Formula; Symmetry; Functional; V/N [Å3/atom]
La2SiBr2; C2/m, No. 12; r2SCAN+rVV10; 31.5